With r²SCAN, we obtain for LaNi$_4$Zn (space group P$\bar{6}$m2, #187) a unscreened plasma energy of free electrons of 3.26 eV, a least unscreened plasma energy over polarisations of 2.89 eV, a lowest plasmon of 8.94 eV, a plasmonic quality −ε1/ε2 at 633 nm of 0.27, a sunlight absorbed by an opaque piece of 39 % and a daylight through a 10 nm film of 23 %. Calculations on Rb$_2$CuPuBr$_6$ (space group C2/m, #12) with r2SCAN+rVV10 yield a net magnetic moment of 0.0 μB/atom.